PET-MAD-S 1.6 (machine-learned potential) predicts that LuSbPNF₂ (Pmm2) (superlattice with a 1 + 1 repeat) has a maximum zone-centre vibrational frequency of the computational cell of 556.3 cm⁻¹. DFT (PBE) gives Na₂Ag₂TeSe (P4mm) (superlattice with a 1 + 1 repeat) a maximum zone-centre vibrational frequency of the computational cell of 155.3 cm⁻¹.